Simulation summary

bond scission of adsorbed Rh(CH2CHCHCH2) that gives Rh(CH2CHCHCH)* and H* on rhodium (100)
functional: RPBE//rev-vdW-DF2
remark: this method puts whole depositions too far uphill
reaction energy (each species adsorbed separately): 0.14 eV

polar Pca2₁ Hf0.5Zr0.5O2 containing Ba on 6.25% of cation sites together with compensating O-site vacancies on 3.12% of O sites, film orientation (111), -2% biaxial strain, single quasi-random Hf15Zr15Ba2O62 supercell, lowest unconstrained path located for switching 32 formula units
functional: r2SCAN+rVV10
volume per cation site (at the transition state): 33.69 Å³
calculated band gap (at the transition state): 4.41 eV

O at the Σ5 (210)[001] symmetric tilt grain boundary in fcc Al, one solute atom per 0.89 nm²
functional: GGA-PBEsol
remark: only its sign in r2SCAN was checked against measurements
Rice-Wang change in the work of separation per solute atom (negative if embrittling) (solute at its most stable site on either fracture surface): -0.32 eV

Ru(0001) (clean surface), C atom (bonded to 3 H and C; one of 4 alike) of intact adsorbed Hf(OEt)4, surface concentration Γ = 0.63 nm⁻²
functional: r2SCAN+rVV10
shortest bond length C-H: 1.09 Å
longest bond length C-H: 1.10 Å
bond length C-C: 1.51 Å
height above the adsorbate-free surface's top heavy atom: 3.3 Å

reaction 2 WOCl4(g) + 3 SiH4(g) → W(s) + WO2Cl2(g) + 3 SiCl2(g) + 6 H2(g)
functional: RPBE//rev-vdW-DF2
remark: this method missed its lab check, putting depositions too far uphill
electronic reaction energy: 1.20 eV
reaction free energy with each gas at 1 bar (200 °C): -2.35 eV
reaction free energy with each gas at 1 bar (300 °C): -3.02 eV
reaction free energy with each gas at 1 bar (400 °C): -3.69 eV

HfS2 under HfSSe (S-Hf-Se from the bottom), AbC BaC-stacked bilayer, stacking written from the bottom layer up, anion sites capitalized, lattice mismatch fully accommodated by strain
functional: HSE06 on r2SCAN+rVV10 geometries
remark: not checked against measurements
calculated band gap: 1.35 eV

antipolar orthorhombic (Pbca) Hf0.5Zr0.5O2 with Lu on 6.25% of the cation sites and compensating vacancies on 1.56% of the O sites, clamped to the polar phase's (111) plane at -2% biaxial strain, in its own lowest orientation, one quasi-random Hf15Zr15Lu2O63 cell
functional: LDA
remark: not checked against measurements
shortest edge of the pseudocubic cell: 4.944 Å
middle edge of the pseudocubic cell: 5.007 Å
longest edge of the pseudocubic cell: 5.159 Å

fluorine-terminated 4H-SiC(000-1) with one C-F bond per top-layer C atom, etch step (*Si)3CF + HF(g) → (*Si)2CHF + *SiF (HF breaking the C-Si back bond), 0.98 nm² slab model
functional: HSE06-D3(BJ)//r2SCAN+rVV10
remark: on the hexagonally stacked one of this polytype's two terraces; other bonds change too
calculated gap of the thin slab with its surface states (at the transition state): 2.97 eV

hydrogen interstitial in low-density a-InGaZnO4 with a density of 5.24 g cm⁻³
functional: HSE
remark: a learned potential made the glass; the activation energy is too high, to judge by measurements
standard deviation over samples of the long-range migration barrier from the deepest site (charge +1): 0.13 eV

aqueous reaction Si(NH2)(OH)2-NHSiH3 + HF + HCl (Si–N cleavage, silicon nitride cluster model), 3 additional explicit water molecules, 1 M preassociated etchant, associative pathway
functional: ωB97M-V/C-PCM//B3LYP-D4
remark: this method missed its lab check; no saddle was found, so a constrained structure stands in for it
Gibbs energy of the third transition state relative to the separated reactants (Si-N breaks, 25 °C): -70.8 kJ/mol

alpha-As2Te3 in C2/m, Ca on As's site, on the 4i site with 3 Te neighbours at a mean 2.67 Å
functional: r2SCAN+rVV10
Bader charge of the Ca atom (defect charge +1): 1.47 e
Bader charge of the Ca atom (defect charge -1): 1.41 e

reactant complex (RC) of the oxidative addition IrCl(CO)2(g) + CH4(g) → IrH(CH3)Cl(CO)2(g), total electron spin 0
functional: PW6B95-D3(BJ)//ωB97X-D3(BJ)
remark: not checked against measurements
enthalpy at 298 K relative to the separated reactants: -29.7 kJ/mol

an extra Ar atom in amorphous MoN, mean over cells
functional: r2SCAN on a learned potential's geometries
remark: a learned potential made the glass; too high, as those sites weren't relaxed in DFT
median energy of its other sites above the most stable: 4.86 eV

the transition state of the gas-phase oxidative addition RuCl4 + H2O → RuH(OH)Cl4, triplet path
functional: ωB97X-D3(BJ)
remark: spin-contaminated
magnitude of the imaginary frequency: 430 cm-1
Cl-O distance (additional bond between the two reactants): 2.52 Å
Cl-O Mayer bond order (additional bond between the two reactants): 0.19
total Hirshfeld charge on the first reactant's atoms: 0.03 e
net spin population on the first reactant's atoms: 2.39

gas-phase dissociative electron attachment e⁻ + Hf(SiH3)(NMe2)3 → Hf(SiH3)(NMe2)2 + NMe2⁻
functional: ωB97M-V//ωB97X-D3(BJ)
remark: not checked against measurements
thermochemical threshold energy at 0 K: 3.96 eV

baddeleyite (ZrO2), Au_Zr, total magnetic moment 1 μB for q = +2 and 0 μB for q = +1, metastable configuration at q = +1
functional: r²SCAN
remark: one charge would lose its carrier to a band; the host also self-traps holes; from an extrapolated curve; such barriers missed their lab check, and real ones can be far lower
classical capture barrier from the configuration-coordinate curves (hole capture at charge +1): 0.32 eV
Marcus capture barrier (hole capture at charge +1): 0.34 eV

interstitial O in amorphous In-Ga-Zn oxide (In:Ga:Zn = 3:2:1), mean over sites
functional: r²SCAN
remark: a learned potential made the glass; not checked against measurements; it may sooner change its charge at some sites; a lower hop is often missed
lowest single-hop barrier (charge -2, the spare oxide ion moves on): 0.78 eV

(0001) surface of β-Si3N4 with 6.0 NH2 nm⁻² and 6.0 NH nm⁻², etch step (*N)2GeF2 + HF(g) → (*N)GeF3···*NH (HF adding across the Ge-N back bond; once the site has reacted with 1 HF; Ge in place of the reacting Si atom; the site also has a dative bond to *NH2), A = 1.50 nm² per surface cell
functional: rev-vdW-DF2//r2SCAN+rVV10
remark: not checked against measurements
adsorption energy before reaction (negative if bound): -0.87 eV
reaction energy (from the separated reactants to the product): -0.47 eV
reaction energy (from the separated reactants to the product, at the best site found): -0.63 eV

α-quartz SiO2, (S_O–Na_i) defect complex, charge 0, spin 1/2, about C1 symmetry, nucleus: Na with 5 O at 2.17 to 2.59 Å and 1 S at 2.69 Å, part of the defect, 2.85 Å from the atom with the most spin
functional: PBEsol on HSE06 geometries
quadrupole coupling eQVzz/h of ²³Na: -4.78 MHz
net spin on the atom (in its Voronoi cell): 0.003 electrons

bare TiN(111), ending in Ti, O atom (bonded to 3 Ti of the surface; one of 4 alike) of reacted RuO4 (split into Ru (on Ti) and 4 × O (on Ti)), surface concentration Γ = 1.08 nm⁻²
functional: r2SCAN ΔSCF on r2SCAN+rVV10 geometries
remark: not checked against measurements; other products may be lower
core-level O 1s binding-energy shift (relative to O bonded to Ru in gaseous RuO4, after adding the adsorbate-free surface's work function): -4.39 eV
initial-state part of the O 1s shift (relative to O bonded to Ru in gaseous RuO4, after adding the adsorbate-free surface's work function): -1.75 eV
final-state (screening) part of the O 1s shift (relative to O bonded to Ru in gaseous RuO4, after adding the adsorbate-free surface's work function): -2.64 eV

bare (110) surface of rutile SnO2, F atom (in F5Mo; bonded to Mo; F-Mo 1.82 Å; one of 3 alike) of reacted MoF6 (split into F5Mo (on O and Sn) and F (on Sn)), surface concentration Γ = 0.78 nm⁻²
functional: PBEsol ΔSCF on r2SCAN+rVV10 geometries
remark: not checked against measurements; other products may be lower; less sure, as electrons probably drifted into a level that the hole pulls down
core-level F 1s binding-energy shift (relative to F bonded to Mo in gaseous MoF6): -1.35 eV

the gas-phase ligand exchange TaBr5 + TiCl4 → TaBr4Cl + TiBrCl3
functional: ωB97X-D3(BJ)
reaction entropy at 298 K and 1 bar: 18.0 J/(mol K)
zero-point contribution to the reaction enthalpy: 0.2 kJ/mol

adsorbed SiH2Cl2 on a hydroxylated α-Al2O3(0001) slab with 5.1 terminal OH and 5.1 bridging OH per square nanometre, molecular adsorbate, areal density 0.73 nm⁻²
functional: r2SCAN+rVV10
remark: not checked against measurements; at best metastable, as a reacted form is lower in r2SCAN+rVV10
adsorption energy (negative if bound): -0.61 eV

polar orthorhombic (Pca21) ZrO2 with Tm on 6.25% of the cation sites and compensating vacancies on 1.56% of the O sites, stress-free, one quasi-random Zr30Tm2O63 cell
functional: r2SCAN+rVV10
mean Born effective charge of Tm: 3.92 e
mean Born effective charge of Zr: 5.34 e
mean Born effective charge of O: -2.67 e